DFT results

According to r2SCAN, an O atom (bonded to 2 In, 1 Ga and 1 Zn; 3.63 Å from the defect) at an O vacancy (charge +2; the missing O was bonded to 3 In and 1 Ga; nearest metals In at 2.0 Å, Ga at 2.2 Å, In at 2.4 Å, In at 2.8 Å and Zn at 3.5 Å) in amorphous InGaZnO4 with a low mass density of 4.75 g cm⁻³ (remark: such values missed their lab check; a learned potential made the glass; the sign means little, as η is near 1) has a ¹⁷O NMR quadrupolar coupling parameter C_Q of 2.47 MHz and a quadrupole asymmetry parameter η of 0.98.
At the HSE06 on r2SCAN geometries level, an O atom (bonded to 3 In at 2.06 to 2.11 Å) in In-Ga-Zn oxide (amorphous, 1:2:1 metal atomic ratio) (defect-free quenched configuration #1) (remark: such values missed their lab check; a learned potential made the glass) shows a ¹⁷O NMR quadrupolar coupling parameter C_Q of 6.04 MHz.